Simulation summary

crystal  symmetry  case  theory  remark  result
rock-salt NbC  Fm-3m  +1.12% shear strain between [110] and [001]  HISS  -  energy relative to the unstrained cell 1.018 meV/atom; shear stress 2.550 GPa
Li1 Mo1 Zr2  P4/mmm  -  TM  doubtful: it relaxed to a cell whose proportions differ from the given one's by over 8%  volume 19 Å³/atom
Cu2 Ni1  P-3m1  -  RPA@PBEsol  doubtful: it includes the strain energy of another functional's geometry  formation energy 0.0 eV/atom
Cu2 Sn1 Te3  Imm2  -  r2SCAN+SOC  -  density of states within about 0.2 eV of the Fermi level 0.093 states/eV per atom